Simulation summary

HfSi5C6 [R3], -1.5% biaxial strain in the (0001) plane by CHGNet 0.3.0 (machine-learned potential) -> E_strain 5.222 meV per atom, mean in-plane normal stress in the tension-positive convention -5.118 GPa
rhombohedral ordered Cd0.75Zn0.25S0.25Te0.75 [R3m], (11-20) biaxial strain, ε = +1.5% by Stillinger-Weber (force field) -> volume per atom 31 Å³ per atom
orthorhombic HfTaNbC2 [Imm2], (001) biaxial strain, ε = +2% by optB88-vdW -> density of states within about 0.2 eV of the Fermi energy 0.344 states/eV per atom
B1 zirconium monocarbide, +1% [111] uniaxial strain by SG4 -> lowest zone-center optical phonon frequency (negative if imaginary) 439.7 1/cm
CuGeAsS [R3m] by PBEsol -> elastic constant C33 157.9 GPa, elastic constant C44 30.34 GPa, Poisson's ratio νH in the Hill approximation 0.301, aggregate compressional wave velocity VP 4.966 km s⁻¹, isotropic aggregate VS 2.649 km s⁻¹, θD from elastic constants 326.1 K
Ni2Li [P-3m1] by HSE06 -> volume per atom 12 Å³ per atom
orthorhombic In3B2As5 [Imm2] by TPSS (remark: doubtful: it includes the strain energy of another functional's geometry) -> formation enthalpy 0.1 eV atom⁻¹
MgCd2ZnTe4 [Pmm2] by evGW@r²SCAN -> calculated energy band gap 2.4 eV
monoclinic Zr2NbTiSi4 [Pm] by r2SCAN -> ρ 5.529 g/cm3, mean distance to the closest neighbouring atom 2.543 Å, length of lattice vector a 5.179 Å, b-axis lattice constant 3.730 Å, cell length c 6.773 Å, β (conventional cell) 91.34 °
ScZrAl [P4/nmm] by mBEEF -> calculated energy band gap 0.0 eV
Y3Sb2Te [P-3m1] by PBEsol -> length of lattice vector a 4.325 Å, cell length c 10.56 Å, ρ 6.188 g/cm3, mean distance to the closest neighbouring atom 3.032 Å
MgYPdAg [R3m], on the lattice of MgLaPdAg by LDA -> density of states within about 0.2 eV of the Fermi energy 0.585 states/eV per atom, average band velocity magnitude at EF 5.443 10⁵ m/s
YTe [P4/nmm] by PBEsol -> calculated energy band gap 0.0 eV; vs experiment: YTe (Fm-3m): band gap 0 eV (a metal, no gap)
cubic Ca2Sn [Fm-3m], -1% uniaxial strain along [001] by r2SCAN -> calculated energy band gap 0.9 eV; vs experiment: unstrained Ca2Sn (PbCl2 type, Pnma): band gap 0.9 eV
tetragonal Pd5InGe [P4/mmm] by optB88-vdW -> volume per atom 17 Å³ per atom
Bi3SbSSeTe4 [Cm] by r²SCAN+D3(BJ) -> formation enthalpy -0.3 eV atom⁻¹
rhombohedral Mg2InN [R-3m] by HSE06 (remark: without LO-TO splitting) -> highest Γ-point phonon frequency 500 1/cm
BeCu2PbTe4 [I-4] by r2SCAN -> volume per atom 28 Å³ per atom
rhombohedral MgAl2GeO6 [R3] by DD-r²SCANH+SOC -> calculated energy band gap 8.2 eV
rhombohedral GdAuF6 [R-3] by HSE06 (remark: doubtful) -> electron effective mass m* 0.93 m_0
monoclinic cadmium orthosilicate [C2/m] by PBEsol -> volume per atom 11 Å³ per atom
rhombohedral TiRuO3 [R-3] by PBEsol -> elastic constant C33 266.7 GPa, elastic constant C44 115.0 GPa, Poisson's ratio νH in the Hill approximation 0.360, aggregate compressional wave velocity VP 7.375 km s⁻¹, isotropic aggregate VS 3.453 km s⁻¹, θD from elastic constants 533.9 K
pyrite-type magnesium dioxide, (001) biaxial strain, ε = -1% by r2SCAN -> εs 6
tetragonal Cs2Ca2AsBi [P4mm] by PET-OMAD-S (machine-learned potential) -> elastic constant C44 6.97 GPa, Poisson's ratio νH in the Hill approximation 0.264, aggregate compressional wave velocity VP 2.692 km s⁻¹, isotropic aggregate VS 1.525 km s⁻¹, θD from elastic constants 148.1 K